Calculated properties

We ran transition-state theory on optB88-vdW//r²SCAN+rVV10 (no better than guessing on published processes) on the initial uptake of bis(ethylcyclopentadienyl)ruthenium after the inhibitor bis(dimethylamino)dimethylsilane (100 Pa; a full layer wherever it stays) on clean Ru(0001) surface versus an a-SiO2 surface with 4.1 OH groups per nm² (precursor partial pressure 10 Pa) (remark: r2SCAN+rVV10 missed its lab check on sticking probabilities; first steps on ideal surfaces, not a film's selectivity; one patch of a glass that a learned potential made; the slab has a lower form; this approach missed its lab check on selectivity; uptake on Ru(0001) is rough; uptake on SiO2 may be too high) and found that its log10 of the Ru(0001)/SiO2 uptake rate ratio at 150 °C is 27.3, its log10 of the Ru(0001)/SiO2 uptake rate ratio at 250 °C is 22.4 and its log10 of the Ru(0001)/SiO2 uptake rate ratio at 350 °C is 19.1.
We ran PBEsol + Landauer transport on Mn at the coherent twin boundary of a Σ3 (111)[1-10] symmetric tilt bicrystal of fcc Rh (Rh-site substitution, solute areal density 3.2 nm⁻²) (remark: the same calculation in r2SCAN missed its lab check on pure metals' clean boundaries; what a magnetic solute adds depends strongly on the functional; may not be converged) and found that its added area-specific resistance vs. the undoped boundary is 0.104 fΩ m², its resistance–area product (RA) is 0.182 fΩ m², its R̄ is 28.6 % and its Landauer conductance per unit cross-sectional area is 1.570 ×10¹⁵ S/m².
We ran PBE0-D3(BJ)/SMD//B3LYP-D4 on the aqueous cleavage of the Si-O bond of SiF3-OSO2OH (a cluster model of SiO2 in sulfuric acid) by H3PO4 (with 3 extra explicit water molecules and 1 M etchant, via an associative route) (remark: this method missed its lab check) and found that its ΔGPC relative to isolated reactants (T = 25 °C) is -53.1 kJ/mol.
When the reaction GaCH3(g) + NH2* → NH(GaH(CH3))* (insertion in a surface bond) at a surface Al atom on H-precovered AlN(0001), reaction site excepted (75% H coverage of the top-layer atoms, H bonded to a neighbouring Al, lateral cell area 1.00 nm²) is calculated with transition-state theory on HSE06-D3(BJ)//r²SCAN+rVV10 (remark: not checked against measurements; a higher saddle may lie on the way; the surface rearranged as it relaxed), the log10 of the reaction rate per free site in s⁻¹ from the gas at 1 Torr and 1100 °C is 2.0, the log10 of the reaction rate per free site in s⁻¹ from the gas at 1 Torr and 1350 °C is 2.2 and the log10 of the reaction rate per free site in s⁻¹ from the gas at 1 Torr and 1600 °C is 2.3.
We ran transition-state theory on optB88-vdW//r²SCAN+rVV10 on the reaction [C2H2N3]* + Ru(tmm)(CO)3 → [C2H2N3]Ru(tmm)(CO)2* + CO (Ru(tmm)(CO)3 = tricarbonyl(trimethylenemethane)ruthenium) at a full inhibitor layer of 1,2,4-triazole (bound by triazole + OH* → C2H2N3* + H2O; 3.4 per nm²) on a-SiO2 (4.1 OH/nm²) (1.45 nm² slab cell, gas phase at 10 Pa) (remark: not checked against measurements; one patch of a glass that a learned potential made; the slab has a lower form; with estimated vibrations) and found that its log10 k_des (k_des in s⁻¹) for the gaseous product at 250 °C is 12.9.
We ran DFT (r2SCAN) on AlNi (Pm-3m, cubic) (under uniaxial tension along [110], all other stress components relaxed) (remark: past the first instability in r2SCAN) and found that its interatomic distance of the most elongated Ni-Al neighbor pair at 25% strain in tension is 2.851 Å and its interatomic distance of the most elongated Ni-Al neighbor pair at 27.5% strain in tension is 2.895 Å.
We ran HSE06-D3//r²SCAN+rVV10 on octafluorocyclobutane adsorbed on 4H-SiC(0001), with one H on each top Si atom (coverage 1.02 per nm², intact) (remark: not checked against measurements) and found that its adsorption energy E_ads (negative = exothermic) is -0.25 eV.
When the complex formed by substitutional Bi and H at an interstitial site in diamond cubic Si (lowest-energy configuration for each charge state) is calculated with hybrid DFT (HSE06), the hydrostatic strain-induced shift in formation energy for charge state q = 0 at ΔV/V = -1.5% is 152 meV, the hydrostatic strain-induced shift in formation energy for charge state q = 0 at ΔV/V = +1.5% is -150 meV, the formation energy shift for q = 0 under -2% in-plane biaxial strain on (001), energetically preferred orientation is 249 meV, the formation energy shift for q = 0 under +2% in-plane biaxial strain on (001), energetically preferred orientation is -258 meV, the formation enthalpy change of the defect in charge state 0 with uniaxial loading along [110] to -1% strain, preferred orientation is 50 meV and the formation enthalpy change of the defect in charge state 0 with uniaxial loading along [110] to +1% strain, preferred orientation is -68 meV.
When the reaction [C4H9S]* + WF6 → F* + [C4H9S]WF5 at a full inhibitor layer of butanethiol (bound by BuSH → C4H9S* + ½ H2; 5.6 per nm²) on pristine TiN(100) (simulation cell cross-section 1.78 nm²) is calculated with rev-vdW-DF2//r²SCAN+rVV10 (remark: not checked against measurements; from a constrained structure, not a true saddle; the constraint may raise the top; the reference layer relaxed to a lower form; the top may be a constrained point on the way into the layer), the transition-state energy referenced to the reactants at infinite separation is 1.60 eV.
We ran r²SCAN+rVV10 on the reaction O-H* + Mo(cht)(CO)3 → O-Mo(CO)3(cht·H)* (Mo(cht)(CO)3 = tricarbonyl(cycloheptatriene)molybdenum) on β-Si3N4(0001) with 6.0 OH and 6.0 NH per nm² (1.50 nm² cell) (remark: this method missed its lab check on barriers; the slab has a lower form) and found that its Ea from the adsorbed state is 1.29 eV and its transition-state energy referenced to the reactants at infinite separation is 0.46 eV.
We ran PBEsol ΔSCF on r²SCAN+rVV10 geometries on a surface Ir atom (bonded to 9 Ir, and to C of the adsorbate; 0.1 Å above the adsorbate-free surface's top heavy atom) beside intact adsorbed pyridine on bare Ir(111) (coverage 0.98 per nm²) (remark: its lab check passed, but had no case like this) and found that its BE(Ir 4f7/2) relative to the Fermi edge with single-line experimental calibration is 60.44 eV and its XPS chemical shift of Ir 4f7/2 from the substrate component is -0.37 eV.
We ran ωB97M(2)//PBE0-D3(BJ) on the gas-phase reaction GaHCl2 → GaHCl + Cl (remark: not checked against measurements) and found that its bond dissociation enthalpy (BDE) at 298 K is 424.3 kJ/mol.